calcium orthotellurate (Ca₃TeO₆) [#146] was studied in DFT (r2SCAN), where its crystal density equals 4.27 g/cm³, its signed distance to the hull of all other phases (positive above) equals 32 meV atom⁻¹ and its E_coh equals 5.14 eV/atom.
Cs₄Au₃F [#119] was studied in r2SCAN+rVV10, where its crystal density equals 6.56 g/cm³, its signed distance to the hull of all other phases (positive above) equals 42 meV atom⁻¹ and its E_coh equals 2.85 eV/atom.
Ba₃Al₂Si₃ [#190] was studied in DFT (r2SCAN), where its crystal density equals 3.60 g/cm³, its signed distance to the hull of all other phases (positive above) equals 117 meV atom⁻¹, its E_coh equals 3.78 eV/atom and its density of states at the Fermi level equals 0.40 per eV per atom.
Ta₆SiC₂ [#140] was studied in DFT (r2SCAN), where its crystal density equals 14.22 g/cm³, its E_coh equals 7.82 eV/atom and its density of states at the Fermi level equals 0.304 per eV per atom.
Within r2SCAN+rVV10, AgScSe₂ [#166] is found to have a crystal density of 5.95 g/cm³, a signed distance to the hull of all other phases (positive above) of 38 meV atom⁻¹ and an E_coh of 4.44 eV/atom. Experimentally, AgScSe2 (orthorhombic, AgErSe2 type, P212121) has a density of 5.33 g/cm³ (X-ray density).
Within r2SCAN+D4, Hg₃O₂I [#2] is found to have a crystal density of 9.21 g/cm³ and a signed distance to the hull of all other phases (positive above) of 30 meV atom⁻¹.
CsPdF₃ [#140] was studied in r2SCAN+rVV10, where its crystal density equals 5.78 g/cm³, its signed distance to the hull of all other phases (positive above) equals 68 meV atom⁻¹ and its E_coh equals 3.70 eV/atom.
LiHgVO₄ [#113] was studied in r2SCAN+rVV10, where its crystal density equals 5.66 g/cm³, its signed distance to the hull of all other phases (positive above) equals 15 meV atom⁻¹ and its E_coh equals 4.62 eV/atom.
Within DFT-PBE, europium orthosilicate (Eu₂SiO₄) [#12] is found to have a crystal density of 6.61 g/cm³, a signed distance to the hull of all other phases (positive above) of -24 meV atom⁻¹ and an E_coh of 5.91 eV/atom. When Eu2SiO4 (monoclinic, P21/c) is measured, the density is 6.67 g/cm³ (single crystal, 293 K).
K₃WOHS₄ [#31] was studied in r2SCAN+rVV10, where its crystal density equals 3.06 g/cm³, its signed distance to the hull of all other phases (positive above) equals -24 meV atom⁻¹ and its E_coh equals 4.18 eV/atom.
Within DFT (r2SCAN), ZrAuAl [F-43m] is found to have a crystal density of 8.40 g/cm³, a signed distance to the hull of all other phases (positive above) of 28 meV atom⁻¹ and an E_coh of 4.90 eV/atom.
Within DFT-PBE, T1-phase NaNbO3 [Cmcm] is found to have a crystal density of 4.49 g/cm³, a signed distance to the hull of all other phases (positive above) of 24 meV atom⁻¹ and an E_coh of 5.98 eV/atom. As measured, NaNbO3 (orthorhombic, Pbcm) has a density of 4.55 g/cm³.
LaCo5As3 [Cmcm] was studied in DFT (r2SCAN), where its crystal density equals 8.20 g/cm³, its signed distance to the hull of all other phases (positive above) equals 79 meV atom⁻¹, its E_coh equals 4.44 eV/atom and its density of states at the Fermi level equals 0.31 per eV per atom.
Within r2SCAN+U, Mg₇Fe₃O₁₀ [#2] is found to have a crystal density of 4.30 g/cm³ and a signed distance to the hull of all other phases (positive above) of 11 meV atom⁻¹.
Within r2SCAN+rVV10, TlI₇ [#32] is found to have a crystal density of 5.49 g/cm³ and an E_coh of 1.74 eV/atom.
Li₃SrGa₈ [#191] was studied in DFT (r2SCAN), where its crystal density equals 4.93 g/cm³, its E_coh equals 2.79 eV/atom and its density of states at the Fermi level equals 0.21 per eV per atom.
Within r2SCAN+U, MnFeF₅ [#5] is found to have a crystal density of 3.89 g/cm³ and a signed distance to the hull of all other phases (positive above) of 13 meV atom⁻¹.
Within DFT-PBE, K₅AuAs₂ [#194] is found to have a crystal density of 3.17 g/cm³, a signed distance to the hull of all other phases (positive above) of -23 meV atom⁻¹ and an E_coh of 2.12 eV/atom.
covellite copper monosulfide was studied in DFT (r2SCAN), where its crystal density equals 4.73 g/cm³, its signed distance to the hull of all other phases (positive above) equals 8 meV atom⁻¹, its E_coh equals 3.71 eV/atom and its density of states at the Fermi level equals 0.28 per eV per atom. In the lab, it shows a density of 4.7 g/cm³ (covellite, specific gravity) and a cohesive energy of 670.2 kJ/mol (standard enthalpy of atomisation at 298 K).
Within DFT (r2SCAN), Li₂Y₃CuGe₃ [#160] is found to have a crystal density of 5.30 g/cm³, an E_coh of 4.15 eV/atom and a density of states at the Fermi level of 0.157 per eV per atom.
V2WSi [Ama2] was studied in DFT (r2SCAN), where its crystal density equals 9.69 g/cm³, its signed distance to the hull of all other phases (positive above) equals -3 meV atom⁻¹, its E_coh equals 5.94 eV/atom and its density of states at the Fermi level equals 0.42 per eV per atom.
CsTaB₂O₆ [#12] was studied in DFT (r2SCAN), where its crystal density equals 4.92 g/cm³, its signed distance to the hull of all other phases (positive above) equals 50 meV atom⁻¹ and its E_coh equals 6.55 eV/atom.
NaCaBi [P63/mmc] was studied in DFT-PBE, where its crystal density equals 4.94 g/cm³, its signed distance to the hull of all other phases (positive above) equals -27 meV atom⁻¹, its E_coh equals 2.52 eV/atom and its density of states at the Fermi level equals 0.01 per eV per atom.
Within DFT-PBE, TaRe [#221] is found to have a crystal density of 18.58 g/cm³, an E_coh of 8.40 eV/atom and a density of states at the Fermi level of 0.24 per eV per atom.
NiHfTaO₆ [#102] was studied in DFT-PBE, where its crystal density equals 8.19 g/cm³, its signed distance to the hull of all other phases (positive above) equals 102 meV atom⁻¹ and its E_coh equals 6.60 eV/atom.
Pb5O4S [Pmmn] was studied in r2SCAN+rVV10, where its crystal density equals 8.76 g/cm³, its signed distance to the hull of all other phases (positive above) equals 23 meV atom⁻¹ and its E_coh equals 4.13 eV/atom.
Within DFT (r2SCAN), CsOsO₄ [#88] is found to have a crystal density of 4.96 g/cm³, a signed distance to the hull of all other phases (positive above) of -27 meV atom⁻¹ and an E_coh of 4.76 eV/atom.
Within DFT (r2SCAN), Y₃Pd₂ [#148] is found to have a crystal density of 6.49 g/cm³, a signed distance to the hull of all other phases (positive above) of 10 meV atom⁻¹, an E_coh of 4.84 eV/atom and a density of states at the Fermi level of 1.03 per eV per atom.
CsKH₂ [#194] was studied in r2SCAN+rVV10, where its crystal density equals 2.78 g/cm³, its signed distance to the hull of all other phases (positive above) equals 15 meV atom⁻¹ and its E_coh equals 1.88 eV/atom.
Cr₂V₇O₁₀ [#2] was studied in r2SCAN+U, where its crystal density equals 5.29 g/cm³.
Li5CuTl2Pb [Cmmm] was studied in DFT (r2SCAN), where its crystal density equals 6.93 g/cm³, its signed distance to the hull of all other phases (positive above) equals 105 meV atom⁻¹, its E_coh equals 2.26 eV/atom and its density of states at the Fermi level equals 0.31 per eV per atom.
Within DFT (r2SCAN), LaRu₂Ge₂ [#139] is found to have a crystal density of 8.54 g/cm³, a signed distance to the hull of all other phases (positive above) of -133 meV atom⁻¹ and a density of states at the Fermi level of 0.38 per eV per atom.